Computed values

Task: estimate the rev-vdW-DF2 result for As₂AuBaIn [P3m1] (+1.5% uniaxial strain along [0001]).
Answer: atomic volume 28.3 Å3/atom

Task: estimate the DFT-PBEsol result for CoHfNiSi₂ [I4̄m2] (+1.2% biaxial strain in the (110) plane).
Answer: atomic volume 13.4 Å3/atom

Q: What does DFT (LDA) give for HfTi3Si4 [Pmc21]?
A: The atomic volume is 14.8 Å3/atom.

Task: estimate the DFT (r2SCAN) result for TiTaC2 [P4/mmm].
Answer: atomic volume 10.7 Å3/atom